DFT results

1. SrVAlS4 (P4/nbm): PBEsol cell volume per atom 22.9 Å3/atom
2. AgGaP2Se5S (P1): rev-vdW-DF2 median energy of optical excitations 3.798 eV, AgGaP2S6–AgGaP2Se6 mixing energy (C2 endmembers as reference) 1.898 meV per atom
3. Mg2CdZn2O5 (I-4m2), Au on the Mg site (Au_{Mg}), 1 of 10 replaced: r2SCAN+D3(BJ) theoretical widest DOS gap near the Fermi level E_F 0.905 eV, theoretical E_LUMO − E_HOMO 0.295 eV
4. In2SbAsS6Se2 (P1): PET-OMAD-S (machine-learned potential) bulk modulus K 15 GPa
5. ZrMoN2 (P-6m2): rVV10 average DOS within approximately ±0.4 eV of the Fermi level 0.428 states/eV per atom
6. MgCuInTe3 (Cm), (010) surface, 8.9 Å film: MS0 (remark: doubtful: it includes the strain energy of another functional's geometry) surface energy σ 0.33 J/m²
7. Al (I4/mmm), V substituting for Al, 1 in 36: MACE-MPA-0 (machine-learned potential) substitution energy E_sub -0.66 eV
8. SrTiSb2 (R-3m), (11-20) surface, 8.2 Å film: HSEsol (remark: doubtful: this k-mesh is coarse for a metal) ionisation energy 3.89 eV
9. H4MnO2Br2 (C2/m), Te substituting for Br, 1 in 8: PBEsol (remark: not the ground state) substitution energy E_sub 2.22 eV
10. Nb3Ni5Sb5 (C2): PBEsol CBM effective mass 0.78 mₑ
11. Hf4MoPd(110) surface (P4/mmm), thickness t = 9.4 Å: r2SCAN mean nearest-neighbour distance 2.769 Å, slab thickness between the outermost nuclei 6.982 Å, shortest interatomic distance 2.711 Å
12. BaMg2AgZn(100) surface (I4mm), thickness t = 6.8 Å: PBEsol work function Φ 3.16 eV
13. orthorhombic Mo2C(110) surface, thickness t = 11.1 Å: HSE06 average DOS within approximately ±0.2 eV of the Fermi level 0.418 states/eV per atom
14. NbW3S6Se2 (P-6m2), neutral vacant W site (Va_{W}) (site 2 of 2), 36-atom cell, chemical potentials of the pure elements: rev-vdW-DF2 defect formation energy 5.61 eV
15. Mg3ScNi4(110) surface (P4/mmm), thickness t = 4.4 Å: BLYP theoretical E_g 0.00 eV
16. MgRhSi2 (Cmcm), (010) surface, 4.5 Å film: PBEsol+DMFT largest screened d-shell local moment in the paramagnetic phase 0.028 Bohr magnetons, max. d-shell μ_inst 1.117 Bohr magnetons, QP mass enhancement 1.027
17. Cu2ZnBr4 (I-42m): PBEsol CBM effective mass 0.22 mₑ
18. Mg3Sc4Cu (P4/mmm): HSEsol average DOS within approximately ±0.4 eV of the Fermi level 0.665 states/eV per atom
19. Ti2ZrCoRh2 (I4mm): PBEsol (remark: doubtful) highest spin moment of any atom 0.245 Bohr magnetons
20. Co2FeSi (Fm-3m), Hf on the Fe site (Hf_{Fe}), 1 of 8 replaced: HSE06 average DOS within approximately ±0.4 eV of the Fermi level 0.137 states/eV per atom, spin polarisation near the Fermi level 99.46 %, net spin magnetic moment per cell 44 Bohr magnetons, highest spin moment of any atom 3.325 Bohr magnetons
21. Fr2BiF6 (P-3m1): PET-MAD-S 1.6 (machine-learned potential) cell volume per atom 19.8 Å3/atom
22. cubic CaF2, O on the F site (O_{F}), doped with 12.5% oxygen: LDA net spin magnetic moment per cell 1 Bohr magnetons, highest spin moment of any atom 0.479 Bohr magnetons
23. Nb2PtAl3 (P63/mmc), (10-10) surface, 9.0 Å film: r2SCAN work function Φ 3.98 eV
24. Sc3Pt2Ga3, (10-10) film, about 12 Å thick (on the ordered crystal's own axes), with Pd for the outermost Pt: HSE06 (remark: doubtful) average DOS within approximately ±0.2 eV of the Fermi level 0.437 states/eV per atom